Computed values

When GaInN2 [No. 166] (constrained to the ScGaN2 lattice) is calculated with optB86b-vdW, the electron effective mass is 0.29 m0. When Au3Mo [No. 225] is calculated with PBEsol (remark: not the ground state), the magnetic moment is 0.15 μB/atom. When cubic Laves phase Ir2Sr (+3% (001) biaxial strain) is calculated with r2SCAN+SOC, the V/N is 19.6 A^3/atom. We ran PBEsol on AgAl2Cu [No. 160] and found that its V/N is 15.0 A^3/atom.